{"compound": "orthorhombic TaCu3Se2S2", "space_group": "#35", "method": "r2SCAN", "remark": "signs depend on the cell's orientation", "piezoelectric stress coefficient (e15) [C/m²]": 0.09, "piezoelectric stress coefficient (e24) [C/m²]": -0.13, "piezoelectric stress coefficient (e31) [C/m²]": 0.07, "piezoelectric stress coefficient (e32) [C/m²]": -0.13, "piezoelectric stress coefficient (e33) [C/m²]": -0.01}
{"compound": "orthorhombic InYBa2O5", "space_group": "#36", "system": "at T = 300 K", "method": "r2SCAN", "lattice thermal conductivity [W/(m K)]": 2.5, "isotopically pure lattice thermal conductivity [W/(m K)]": 2.5, "lattice thermal conductivity in 100 nm grains [W/(m K)]": 2.0, "lattice thermal diffusivity [mm²/s]": 1.1, "isochoric heat capacity [MJ/(m³ K)]": 2.14, "heat capacity weighted anharmonic linewidth percent of frequency": 3.4}
{"compound": "orthorhombic BaCuSe2O6", "space_group": "#31", "method": "r2SCAN and HSE06", "largest shear thickness coupling k2 [%]": 2.8, "largest clamped film e31f [C/m²]": 0.31, "largest harvesting figure [GPa]": 1.2}
{"compound": "SrAu3In3", "space_group": "Pmmn", "method": "r2SCAN", "mean phonon frequency (Sr) [cm-1]": 89, "mean phonon frequency (Au) [cm-1]": 73, "mean phonon frequency (In) [cm-1]": 105}
{"compound": "monoclinic Ba2CuB2O6", "space_group": "#12", "method": "r2SCAN and HSE06", "highest polar longitudinal frequency [cm-1]": 1382}
{"compound": "monoclinic Hf2K5F13", "space_group": "#12", "method": "r2SCAN", "remark": "without LO-TO splitting", "highest zone-center phonon [cm⁻¹]": 556}
{"compound": "La2CoHfO6", "space_group": "P21/c", "system": "at 300 K", "method": "r2SCAN+U", "frequency below which heat is carried (50%) [cm-1]": 47, "frequency below which heat is carried (90%) [cm-1]": 154}
{"compound": "cubic ordered AlSb0.25As0.75", "space_group": "#215", "system": "electrons in the conduction band", "method": "HSE06+SOC", "Seebeck coefficient at 300 K (doping 1e+18 per cm³) [μV/K]": -294, "Seebeck coefficient at 300 K (doping 1e+19 per cm³) [μV/K]": -123, "Seebeck coefficient at 300 K (doping 1e+20 per cm³) [μV/K]": -35}
{"compound": "monoclinic ordered Bi2Te2.5S0.5", "space_group": "#8", "method": "r2SCAN+rVV10", "mean on site force constant (Bi) [N/m]": 74, "mean on site force constant (Te) [N/m]": 69, "mean on site force constant (S) [N/m]": 61}
{"compound": "orthorhombic MnCuYTe3", "space_group": "#63", "method": "r2SCAN+rVV10", "vibrational free energy (50 K) [meV/atom]": 20, "vibrational free energy (100 K) [meV/atom]": 14, "vibrational free energy (200 K) [meV/atom]": -14, "vibrational free energy (298 K) [meV/atom]": -53, "vibrational free energy (600 K) [meV/atom]": -216, "vibrational free energy (1000 K) [meV/atom]": -493}
{"compound": "HfTiS4", "space_group": "P2/m", "method": "r2SCAN+rVV10", "rms displacement at 298 K (Hf, a) [Å]": 0.088, "rms displacement at 298 K (Hf, b) [Å]": 0.073, "rms displacement at 298 K (Hf, c) [Å]": 0.116, "rms displacement at 298 K (Ti, a) [Å]": 0.096, "rms displacement at 298 K (Ti, b) [Å]": 0.116, "rms displacement at 298 K (Ti, c) [Å]": 0.141}
{"compound": "tetragonal Pd3RhSc4", "space_group": "#123", "method": "r2SCAN", "phonon energy below which half of the resistivity at 77 K lies [meV]": 9.1}